MgGa<sub>2</sub>Te<sub>4</sub> (magnesium gallium telluride) (R-3m), neutral Mg on the Te site (4-fold site), supercell size: 28 atoms | rVV10 | calculated ε(lowest unoccupied) − ε(highest occupied): 0.000 eV
Ba<sub>2</sub>Bi<sub>2</sub>O<sub>7</sub> (barium bismuth oxide) (Imma), substitutional Sb on the Bi site (site 1 of 2), site fraction 1/8 | GGA-PBEsol | calculated ε(lowest unoccupied) − ε(highest occupied): 0.031 eV
Ga6AlN3P4 (R3m) | r²SCAN+D4 | calculated ε(lowest unoccupied) − ε(highest occupied): 0.000 eV
spinel zinc gallate, substitutional As on the Ga site, site fraction 1/8 | GGA-PBEsol | calculated ε(lowest unoccupied) − ε(highest occupied): 0.959 eV
In<sub>6</sub>PAs<sub>5</sub> (R3) | optB86b-vdW | calculated ε(lowest unoccupied) − ε(highest occupied): 0.000 eV
SnGeBi<sub>2</sub>Te<sub>5</sub> (R3m), neutral Ge vacancy, supercell size: 36 atoms | rVV10 | calculated ε(lowest unoccupied) − ε(highest occupied): 0.000 eV
In<sub>8</sub>P<sub>5</sub>As<sub>3</sub> (P3m1), neutral In vacancy (site 2 of 8), supercell size: 48 atoms | HSE (remark: doubtful: the moment doesn't fit the electron count, so bands are partly filled on this k-mesh) | calculated ε(lowest unoccupied) − ε(highest occupied): 0.000 eV | net spin magnetisation per cell: 2 μB | maximum spin magnetic moment on a single atom: 0.345 μB
CdZnSeTe (Pmn21), Ga substituting for Zn, 12.5% Ga | DFT-LDA | calculated ε(lowest unoccupied) − ε(highest occupied): 0.000 eV
strontium pyrophosphate (Sr<sub>2</sub>P<sub>2</sub>O<sub>7</sub>) (C2/m), substitutional Sn on the P site, Sn doping level: 16.7% | DD-r²SCANH | calculated ε(lowest unoccupied) − ε(highest occupied): 5.480 eV | net spin magnetisation per cell: 1 μB | maximum spin magnetic moment on a single atom: 0.766 μB
β-mercury sulfide (F-43m), substitutional Sb on the S site, site fraction 1/16 | HSE | calculated ε(lowest unoccupied) − ε(highest occupied): 0.000 eV
In2GaSb3 (Cm) | r²SCAN | calculated ε(lowest unoccupied) − ε(highest occupied): 0.041 eV
nickel oxide (NiO) (R-3m), substitutional As on the O site, site fraction 1/14 | GGA-PBEsol | calculated ε(lowest unoccupied) − ε(highest occupied): 0.000 eV
Cu<sub>2</sub>GaAlSe<sub>4</sub> (copper gallium aluminum selenide) (I-42m), substitutional Sn on the Al site, site fraction 1/5 | HSE | calculated ε(lowest unoccupied) − ε(highest occupied): 0.198 eV | net spin magnetisation per cell: 1 μB | maximum spin magnetic moment on a single atom: 0.156 μB
Al<sub>4</sub>In<sub>3</sub>As<sub>4</sub>Sb<sub>3</sub> (Cm), substitutional Ge on the Al site (site 4 of 4), site fraction 1/12 | DFT-LDA | calculated ε(lowest unoccupied) − ε(highest occupied): 0.000 eV
Ge<sub>4</sub>Si<sub>7</sub>C (R3) | rev-vdW-DF2 | calculated ε(lowest unoccupied) − ε(highest occupied): 0.123 eV
La<sub>2</sub>OS<sub>2</sub> (Ibam), substitutional N on the O site, site fraction 1/6 | GW (G₀W₀@r²SCAN) | calculated ε(lowest unoccupied) − ε(highest occupied): 0.925 eV
Zr-Fe-Zn compound ZrFeZn<sub>4</sub> (F-43m), neutral Zr vacancy, supercell size: 24 atoms | SCAN (remark: doubtful: the moment doesn't fit the electron count, so bands are partly filled on this k-mesh) | calculated ε(lowest unoccupied) − ε(highest occupied): 0.000 eV
AlB3N4 (P-43m), neutral N interstitial, 32-atom cell | MN15 | calculated ε(lowest unoccupied) − ε(highest occupied): 3.562 eV | net spin magnetisation per cell: 1 μB | maximum spin magnetic moment on a single atom: 0.377 μB
SrZrO3 (Pnma), Mo substituting for Zr, 12.5% Mo | DD-RSH-CAM | calculated ε(lowest unoccupied) − ε(highest occupied): 3.332 eV | net spin magnetisation per cell: 2 μB
Sc<sub>6</sub>AlN<sub>7</sub> (scandium aluminum nitride) (I4/mmm), substitutional C on the N site (site 2 of 4), C doping level: 7.14% | r²SCAN+D3(BJ)-ATM | calculated ε(lowest unoccupied) − ε(highest occupied): 0.000 eV
cubic lanthanum oxide (Ia-3), substitutional Eu on the La site (site 1 of 2), site fraction 1/16 | HSE | calculated ε(lowest unoccupied) − ε(highest occupied): 3.602 eV | net spin magnetisation per cell: 6 μB | maximum spin magnetic moment on a single atom: 5.919 μB
Si2Se, sheet | GGA-PBEsol | calculated ε(lowest unoccupied) − ε(highest occupied): 0.000 eV
calcium titanate-type magnesium aluminate, substitutional Te on the Al site, site fraction 1/12 | r²SCAN | calculated ε(lowest unoccupied) − ε(highest occupied): 1.278 eV
Rb<sub>2</sub>LiLuCl<sub>6</sub> (rubidium lithium lutetium chloride) (Fm-3m), substitutional S on the Cl site, site fraction 1/24 | DD-r²SCANH | calculated ε(lowest unoccupied) − ε(highest occupied): 3.934 eV | net spin magnetisation per cell: 1 μB | maximum spin magnetic moment on a single atom: 0.523 μB